Computed values

Crystal  Symmetry  Case  Functional  Remark  Result  measured
Ta3Ni4  I4/mmm  (100) surface, 6.3 Å film  SOGGA  -  work function 4.16 eV  -
MnNi<sub>2</sub> (001)  I4<sub>1</sub>/amd  10.8 Å thick layer  DFT-r2SCAN  -  density of states within about 0.2 eV of the Fermi level 0.666 states/eV per atom; largest spin moment on one atom 4.033 μB  -
Sr2CaP4  Fdd2  (010) surface, 4.3 Å film  DFT (LDA)  -  computed smallest direct gap 1.317 eV  -
Ca<sub>3</sub>VN<sub>3</sub> (001)  Cmcm  10.0 Å thick layer  HISS  -  electron affinity 2.01 eV  -
HgIn2PbCl4  C2/m  (010) surface, 4.3 Å film  DFT-PBEsol  -  surface energy 0.16 J/m²  -
W<sub>3</sub>Si<sub>5</sub>C<sub>8</sub>  Pm  neutral vacancy on the W sublattice (V<sub>W</sub>) (site 1 of 3), 64-atom simulation cell  optB88-vdW  doubtful: the result may owe much to the strain of another method's geometry  density of states within about 0.4 eV of the Fermi level 0.281 states/eV per atom  -
In5PAs2Sb2  I-4m2  -  DFT-PBEsol  without LO-TO splitting  highest zone-center phonon 284 cm⁻¹  -
Hf<sub>2</sub>FeIr  P4/mmm  neutral Fe-on-Ir antisite (Fe<sub>Ir</sub>), 32-atom simulation cell  MS-PBEl  -  density of states within about 0.4 eV of the Fermi level 0.544 states/eV per atom; spin polarisation near the Fermi level 37.73 %; largest spin moment on one atom 1.387 μB  -
Nb<sub>2</sub>Zn<sub>3</sub>Ga  R-3m  neutral Ga-on-Nb antisite (Ga<sub>Nb</sub>), 24-atom supercell, referenced to the pure elements  DFT-HSE06  doubtful: it includes the strain energy of another functional's geometry  formation energy 2.00 eV  -
RhCo (110)  I4<sub>1</sub>/amd  7.7 Å thick layer  DFT-r2SCAN  -  computed band gap 0.00 eV  -
ordered Sn<sub>0.375</sub>Ge<sub>0.375</sub>Si<sub>0.25</sub>  Pmm2  -  DFT (LDA)  -  computed gap between filled and empty levels 0.000 eV  -
BaSrRhGe (11-20)  R3m  4.3 Å thick layer  DFT-PBEsol  doubtful  density of states within about 0.2 eV of the Fermi level 0.927 states/eV per atom  -
Sc<sub>6</sub>Ag<sub>5</sub>Sn  -  thin film exposing the (001) face, roughly 7 Å in thickness, a {110} face of the cubic parent, outermost silver substituted with cadmium  DFT-HSE06  -  computed band gap 0.00 eV  -
Mg4PdZn2  R-3m  -  DFT-r2SCAN  -  lattice constant a 4.539 Å; lattice constant c 21.73 Å  -
La<sub>5</sub>Ge<sub>2</sub>Sb  Fmmm  -  DFT-HSE06  -  density of states within about 0.4 eV of the Fermi level 0.941 states/eV per atom  -
Cd<sub>2</sub>HgSe<sub>2</sub>Te (100)  Imm2  11.0 Å thick layer  DFT-PBEsol  -  electron affinity 4.47 eV  -
NaLi<sub>3</sub>PtO<sub>4</sub>  Cm  -  OFR2  doubtful: a missing or small moment may come from starting with too little spin, or none  density of states within about 0.4 eV of the Fermi level 0.720 states/eV per atom  -
NaAg2Cl3  I4/mmm  (100) surface, 7.8 Å film  MS1  doubtful: it includes the strain energy of another functional's geometry  surface energy 0.28 J/m²  -
ZrPt<sub>2</sub>S<sub>6</sub>  C2/m  -  rVV10  -  computed smallest direct gap 1.001 eV  -
La2Rh2Pd  P4/mbm  (101) surface, 12.0 Å film  rev-vdW-DF2  -  density of states within about 0.2 eV of the Fermi level 0.424 states/eV per atom  -
CuBiSe<sub>2</sub>  Pnma  Se-site Te (Te<sub>Se</sub>) (4-fold site), 1 out of 16  DFT-r2SCAN  -  computed widest gap near the Fermi level 0.526 eV; computed gap between filled and empty levels 0.526 eV  -
MnFeAl  I4mm  -  DFT-r2SCAN  doubtful  magnetic moment 0.43 μB per atom  -
Ca6ZnGa  I4/mmm  (100) surface, 10.5 Å film  MACE-MPA-0 (machine-learned potential)  -  surface energy 0.51 J/m²  -
Ni<sub>3</sub>Zn<sub>4</sub>  P6<sub>3</sub>/m  neutral vacancy on the Ni sublattice (V<sub>Ni</sub>), 28-atom simulation cell  DFT-HSE06  -  density of states within about 0.4 eV of the Fermi level 0.338 states/eV per atom  -
Sr<sub>2</sub>LaAl<sub>2</sub>Ge<sub>4</sub>  C2/m  -  DFT-r2SCAN  -  volume 23.9 Å³ per atom  -
Ba<sub>2</sub>CaRuO<sub>6</sub>  I4/m  O-site S (S<sub>O</sub>) (site 1 of 2), with 16.7% sulfur  DFT-r2SCAN  not the ground state  density of states within about 0.4 eV of the Fermi level 0.435 states/eV per atom; spin polarisation near the Fermi level 51.37 %; net spin moment of the cell 2.011 μB; largest spin moment on one atom 1.295 μB  -
zinc telluride  P6<sub>4</sub>22  Zn-site Co (Co<sub>Zn</sub>), 1 out of 12  DD-RSH-CAM  -  computed widest gap near the Fermi level 1.517 eV; computed gap between filled and empty levels 1.517 eV; net spin moment of the cell 3 μB; largest spin moment on one atom 2.786 μB  undoped ZnTe (F-43m): band gap = 2.2 eV (approximate)
ordered Mg<sub>0.4</sub>Hg<sub>0.2</sub>Zn<sub>0.4</sub>Se (100)  I-4m2  4.1 Å thick layer  PBEsol+D3  doubtful: it includes the strain energy of another functional's geometry  surface energy 0.56 J/m²  -
L12 Pd3Sn  Pm-3m  Au substituting for Pd, 1 in 24  DFT-r2SCAN  -  substitution energy 0.40 eV  -
Cd<sub>5</sub>ZnS<sub>2</sub>Te<sub>4</sub>  P3m1  neutral Cd interstitial (Cd<sub>i</sub>), 48-atom supercell, referenced to the pure elements  r2SCAN+D3(BJ)-ATM+SOC  doubtful: it includes the strain energy of another functional's geometry  formation energy 1.87 eV  -
LiCrSe<sub>2</sub>  -  thin film exposing the (11-20) face, roughly 7 Å in thickness, a {110} face of the cubic parent, outermost lithium substituted with sodium  DFT-HSE06  -  ionization energy 4.60 eV  -
RhNi3Al4  P4/mmm  (110) surface, 10.2 Å film  r2SCAN+rVV10  -  surface energy 2.05 J/m²  -